Calculated properties

2H-WSSe (P63mc, no. 186), atomically thin sheet, 2 monolayers; PBE+D3(BJ); hole mass (harmonic mean over directions): 1.070 m_e
Ga4TeSeS2 (P3m1, no. 156), neutral antisite Ga on the Te sublattice, supercell size: 32 atoms, reference: pure elements; MACE-MPA-0+D3(BJ) (machine-learned potential); defect formation energy: 1.7 eV
C40 NbSi2(0001) slab, 10.9 Å slab; PET-OMAD-S (machine-learned potential); surface energy: 2.1 J/m²
Au (Fm-3m), (111) surface, 21.6 Å film; LDA (VWN) (remark: doubtful: it includes the strain energy of another functional's geometry); surface energy: 1.3 J/m² [lab value: Au (fcc, Fm-3m): mean surface energy = 1.4 J/m²]
NbReS3Te (P3m1), P substituting for Te, 1 in 4; PBE+D3(BJ); substitution energy: -1.0 eV
δ′-NbN (P63/mmc), (10-10) surface, 5.2 Å film; DFT-PBE; mean distance to the nearest neighbour: 2.131 Å; distance between the film's outermost nuclei: 3.779 Å; shortest distance between two atoms: 2.115 Å
RuCo6 (C2/m), (001) surface, 5.5 Å film; DFT-PBEsol; net moment: 1.4 μB per atom
Nb2ZrTiO8 (I4/mmm); DFT-PBEsol; energy of formation: -2.8 eV per atom
intermetallic Li3Sc (Pm-3m, no. 221); DFT-PBEsol; bulk modulus: 23 GPa
Ga2SeS (Pmn21), (100) surface, 9.3 Å film; PBEsol+D3(BJ) (remark: doubtful: it includes the strain energy of another functional's geometry); surface energy: 0.8 J/m²
antifluorite Na2Te(110) slab, 10.4 Å slab; PET-OMat-S (machine-learned potential); surface energy: 0.3 J/m²
CdTeMoO6 (P-421m), sheet, 2 layers; HSE06@PBE; electron affinity: 4.3 eV
intermetallic SrAl4 (I4/mmm, no. 139), Y-on-Sr substitution, substituted fraction x = 1/5; AM05 (remark: doubtful: it includes the strain energy of another functional's geometry); substitution energy: 0.2 eV
M-NbYO4; DFT-PBE; shortest distance between two atoms: 1.862 Å
gold aluminum selenide (AuAlSe2) (Pmn21, no. 31), atomically thin sheet, layer count 1; PBE+D3; calculated smallest direct gap: 0.830 eV
thallium oxide (Tl2O) (R-3m, no. 166), atomically thin sheet, layer count 1; PBE+D3(BJ); mean electron mass: 0.13 electron masses
Zn2CdSSe2(010) slab (Cm, no. 8), 8.1 Å slab; MACE-MPA-0 (machine-learned potential); surface energy: 0.3 J/m²
SbOBr (P4/nmm, no. 129), atomically thin sheet, 2 monolayers; PBE+rVV10L; electron affinity: 5.1 eV
InGa3N4 (P-43m); GFN1-xTB (tight binding); highest zone-centre vibration of the computed cell: 464.4 cm⁻¹; energy of mixing from InN and GaN in the F-43m structure: -50.92 meV/atom
cadmium zinc telluride (CdZnTe2) (Pmn21, no. 31), (100) surface, 9.0 Å slab; DFT-PBE; electron affinity: 3.7 eV
platinum palladium silicide (PtPdSi2) (Pmc21, no. 26), (010) surface, 18.2 Å slab; DFT-PBE; surface energy: 1.9 J/m²
beta-AlGaO3(100) slab, 11.7 Å slab; PBE+D3; ionization potential: 6.9 eV
intermetallic CuNi(110) slab (P4/mmm, no. 123), 3.5 Å slab; MEAM (force field); surface energy: 1.6 J/m²
Nb2S3Se (P-6m2, no. 187); GFN1-xTB (tight binding); density of states within about 0.4 eV of the Fermi level: 1.025 states/eV per atom